DFT results

monoclinic HfO2 (P21/c), F on O's site next to Nb on Hf's site, charge -1, spin 1/2, on the O site with 3 Hf at a mean 2.08 Å, about C1 symmetry, nucleus: Nb with 6 O at 2.10 to 2.28 Å and 1 F at 2.24 Å, part of the defect and with the most spin / HSE06 (remark: transition-metal guests' couplings missed their lab check; this charge is never the stable one; much of the isotropic part may be the PAW potential's error; the PAW potential put a test molecule's isotropic part far off; the orbital term is left out, and may be large) / smallest-magnitude principal value of the ⁹³Nb hyperfine tensor: -292 MHz / intermediate-magnitude principal value of the ⁹³Nb hyperfine tensor: -377 MHz / ⁹³Nb principal hyperfine coupling constant of largest magnitude: -550 MHz / core spin-polarization correction to the Fermi-contact hyperfine parameter a_iso of ⁹³Nb: -57.0 MHz
uncovered (111) face of CoSi₂ with a terminal silicon–cobalt–silicon trilayer, surface Co atom (bonded to 7 Si, and to I of the adsorbate; 0.5 Å below the adsorbate-free surface's top heavy atom; one of 2 alike) beside intact adsorbed TiI4, coverage = 0.91/nm2 / r2SCAN ΔSCF on r2SCAN+rVV10 geometries (remark: its lab check passed, but had no case like this; partly dissociated, with a bond stretched by over 18%; at best metastable, as a reacted form is lower) / Co 2p3/2 core-level shift with respect to the substrate line: -0.21 eV / initial-state part of BE(Co 2p3/2) − BE(substrate Co 2p3/2): -0.07 eV / final-state component of the Co 2p3/2 CLS (referenced to the substrate line): -0.14 eV
clean InN(0001)-2×2 with In adatoms, reaction N2H4(g) → N2H3* + H* (dissociative adsorption; N2H3 goes to the In rest atom and H to the In adatom) at an adatom and the nearest rest atom (bare In and bare In), 1.30 nm² cell / RPBE//r2SCAN+rVV10 (remark: not checked against measurements; its electronic state is in doubt) / ΔE_rxn from the separated reactants to the product: -0.35 eV
Al₂SiO₅ glass, one Ne atom, at one cell's bottleneck, in a ring of 3 Al, 3 Si and 6 O atoms, centred 1.69 Å from the nearest atom of the undisturbed glass, closest contact Ne to O 2.36 Å / r2SCAN on r2SCAN+rVV10 geometries (remark: not checked against measurements; a learned potential made the glass) / energy barrier for permeation from the gas phase to the highest saddle point on the most favourable path through the glass: 1.25 eV / overall diffusion barrier along the optimal minimum-energy path (MEP) through the glass, referenced to the lowest-energy site: 1.19 eV
(2×2) phase of fcc-site O on Ir(111) at 1/4 ML coverage, C atom (bonded to 2 H and 2 C) of intact adsorbed CpH, coverage = 0.98/nm2 / RPBE ΔSCF on r2SCAN+rVV10 geometries (remark: not checked against measurements; a bond of the surface opens) / core-level C 1s binding-energy shift (relative to C bonded to 2 H and 2 C in gaseous CpH, after adding the adsorbate-free surface's work function): -1.22 eV
bare InP(110), reaction H2 → H* + H* (dissociative adsorption), 1.47 nm² cell / HSE06-D3(BJ)//r2SCAN+rVV10 (remark: r2SCAN+rVV10 missed its lab check on barriers) / energy barrier measured from the adsorbed state: 1.51 eV / ETS − E(separated reactants): 1.39 eV / activation energy of the reverse reaction: 1.30 eV / overall reaction barrier, maximum energy rise from any state to a subsequent state: 1.51 eV
bixbyite In2O3 (Ia-3), P on O's site, charge +3, P relaxed off the site, like an interstitial beside a vacancy / HSE06 / on-site IFC of P (softest axis): 18.1 eV/Å² / P self-force constant in the principal direction of intermediate stiffness: 27.0 eV/Å² / largest eigenvalue of the on-site force-constant matrix of P: 34.7 eV/Å²
gaseous C10H24Cl2GeN6 (SMILES CN(C)C(=[N][Ge]([Cl])([Cl])[N]=C(N(C)C)N(C)C)N(C)C), from the crystal structure (P21/c, Z = 4, primitive cell) / rev-vdW-DF2 / lowest harmonic vibrational frequency: 28 cm-1